Simulation summary

Cd3MgS2Te2 [Amm2] was studied in r2SCAN+D4, where its mean electron effective mass equals 0.15 m_e.
Within MS0, Ag2ZnSiTe4 [I-4] is found to have a mean electron effective mass of 0.10 m_e.
Within MS-PBEl, SrBaSe2O8 [R-3] is found to have a mean electron effective mass of 0.60 m_e.
Within hybrid DFT (HSE06), LuLiTe2 [P3m1] is found to have a mean electron effective mass of 0.54 m_e.
Mg2BaH6 [P4/mmm] was studied in EV93, where its mean electron effective mass equals 0.42 m_e.
Within vdW-DF-cx, PTaO4 [Cm] is found to have a mean electron effective mass of 0.68 m_e.
IrCdRbI2Br2Cl2 [P1] was studied in BLYP, where its mean electron effective mass equals 2.00 m_e.
Within r2SCAN+rVV10, GaInS2Se [Cmc21] is found to have a mean electron effective mass of 0.20 m_e.
Rb3CsAs4H4 [P1] was studied in r2SCAN+D4, where its mean electron effective mass equals 0.44 m_e.
KH2I [P21/m] was studied in r2SCAN+D3(BJ), where its mean electron effective mass equals 0.48 m_e.
Within DFT (r2SCAN), AlGaIn4As6 [P3m1] (remark: doubtful: the gap is so narrow that the bands may be inverted) is found to have a mean electron effective mass of 0.03 m_e.
Within r2SCAN+D3(BJ), RuHfIBr5 [Cm] (remark: doubtful) is found to have a mean electron effective mass of 1.09 m_e.